| compound | symmetry | case | functional | remark | result |
|---|---|---|---|---|---|
| K2ZrTaO6 | Fm-3m | - | HSE | - | density of states within about 0.4 eV of the Fermi level 0.394 states/eV per atom |
| HfPt7 | C2/m | - | GGA-PBEsol | - | density of states within about 0.4 eV of the Fermi level 0.811 states/eV per atom |
| rhombohedral HfZr3WC5 | R3m | - | v2-sregTM | - | density of states within about 0.4 eV of the Fermi level 0.230 states/eV per atom |
| tetragonal ScHf2Zr4Ti | P4/mmm | - | OFR2 | - | density of states within about 0.4 eV of the Fermi level 1.483 states/eV per atom |
| rutile IrO2 | - | Vac_{Ir} (q = 0), supercell size: 24 atoms | DFT-LDA | - | density of states within about 0.4 eV of the Fermi level 0.554 states/eV per atom |
| trigonal Hf5ZrC3N3 | P3m1 | - | HSE | - | density of states within about 0.4 eV of the Fermi level 0.183 states/eV per atom |
| BaPt4In6 | P-6m2 | Ga substituting for In (12-fold site), 1 in 18 | optB88-vdW | - | density of states within about 0.4 eV of the Fermi level 0.361 states/eV per atom |
| HfNbN2 | P-6m2 | C substituting for N (next to 3 Hf and 3 Nb), 1 in 24 | optB88-vdW | - | density of states within about 0.4 eV of the Fermi level 0.298 states/eV per atom |
| tetragonal Ni6GeTe2 | I4mm | S_{Te} (8-fold site), 1 out of 8 | r2SCAN+SOC | - | density of states within about 0.4 eV of the Fermi level 0.628 states/eV per atom |
| cubic MgPd2Sb | Fm-3m | Bi_{Sb}, 1 out of 8 | GGA-PBEsol | - | density of states within about 0.4 eV of the Fermi level 0.323 states/eV per atom |
| rhombohedral CuCo3Ni2S8 | R3m | - | HSEsol | - | density of states within about 0.4 eV of the Fermi level 0.320 states/eV per atom |
| Sc6As5Se | C2/m | neutral Se-on-As antisite (site 3 of 3), 36-atom cell | r²SCAN | - | density of states within about 0.4 eV of the Fermi level 0.251 states/eV per atom |
| hexagonal MgLaAg2 | P63/mmc | Au_{Ag}, 1 out of 16 | mBEEF | - | density of states within about 0.4 eV of the Fermi level 0.696 states/eV per atom |
| tetragonal Nb4O5 | P42/nmc | Mg_{Nb}, 1 out of 16 | r²SCAN | - | density of states within about 0.4 eV of the Fermi level 0.291 states/eV per atom |
| monoclinic Y7LuAsP3Te4 | C2/m | two widely spaced dopants | HSE | - | density of states within about 0.4 eV of the Fermi level 0.305 states/eV per atom |
| trigonal In3Al5N7P | P3m1 | - | HSE | - | density of states within about 0.4 eV of the Fermi level 0.095 states/eV per atom |
| trigonal ordered Ta1.75Nb0.25N | P3m1 | Vac_{Ta} (q = 0) (site 5 of 7), supercell size: 48 atoms | r²SCAN | - | density of states within about 0.4 eV of the Fermi level 0.415 states/eV per atom |
| orthorhombic Ca2IrO4 | Cmmm | Ca_{i} (q = 0), supercell size: 28 atoms | HSE03 | - | density of states within about 0.4 eV of the Fermi level 0.324 states/eV per atom |
| La6GeP2Te3 | P-1 | neutral La vacancy (next to 2 Ge, 1 P and 3 Te), 36-atom cell | r2SCAN+SOC | doubtful: the average over energy may be far from the value at the Fermi level itself, and can even change the other way | density of states within about 0.4 eV of the Fermi level 0.329 states/eV per atom |
| V6MoFe | Pm-3 | neutral Fe vacancy, 32-atom cell | HSE | - | density of states within about 0.4 eV of the Fermi level 0.862 states/eV per atom |
| monoclinic Ca2PtGe2 | C2/m | Pb_{Ge} (4-fold site), 1 out of 12 | r²SCAN | - | density of states within about 0.4 eV of the Fermi level 0.393 states/eV per atom |
| tetragonal Ta2Pd9Zn | P4/mmm | Zn_{Pd} (q = 0) (site 2 of 4), supercell size: 24 atoms | GGA-PBEsol | - | density of states within about 0.4 eV of the Fermi level 0.538 states/eV per atom |
| FePt6Cu | Fm-3m | - | r2SCAN+rVV10 | not the ground state | density of states within about 0.4 eV of the Fermi level 0.781 states/eV per atom; spin polarisation near the Fermi level -7.76 %; largest spin moment on one atom 3.530 μB |
| Ti2Pd9Ge | P4/mmm | Au substituting for Pd (site 3 of 4), 1 in 36 | GGA-PBEsol | - | density of states within about 0.4 eV of the Fermi level 0.386 states/eV per atom |
| D022 TiAl3 | - | Mo_{Ti}, 1 out of 9 | HSE | - | density of states within about 0.4 eV of the Fermi level 0.304 states/eV per atom |
| tetragonal Sr2Ag3InGa4 | P-4m2 | In_{i} (q = 0), supercell size: 30 atoms | GGA-PBEsol | - | density of states within about 0.4 eV of the Fermi level 0.389 states/eV per atom |
| Ta5Nb3W8 | Cmm2 | - | HSE12s+SOC | - | density of states within about 0.4 eV of the Fermi level 0.712 states/eV per atom |
| hexagonal HfCr6P4 | P-6m2 | As_{P} (6-fold site), 1 out of 12 | r²SCAN | - | density of states within about 0.4 eV of the Fermi level 0.550 states/eV per atom; spin polarisation near the Fermi level 0.07 %; net spin moment of the cell 32.54 μB; largest spin moment on one atom 2.168 μB |
| trigonal TaW2N3 | P3m1 | Vac_{W} (q = 0) (site 1 of 4), supercell size: 48 atoms | r²SCAN | - | density of states within about 0.4 eV of the Fermi level 0.453 states/eV per atom |
| Ca6ZnAl | C2/m | - | HISS | - | density of states within about 0.4 eV of the Fermi level 0.594 states/eV per atom |
| SrCuO2 | Cmcm | Gd substituting for Sr, 1 in 8 | GGA-PBEsol | - | density of states within about 0.4 eV of the Fermi level 0.211 states/eV per atom; spin polarisation near the Fermi level -0.84 %; net spin moment of the cell 6.958 μB; largest spin moment on one atom 6.779 μB |
| tetragonal Ag3Cu2 | P4mm | Pt_{Cu} (site 4 of 4), 1 out of 16 | rMS-RPBEl | - | density of states within about 0.4 eV of the Fermi level 0.292 states/eV per atom |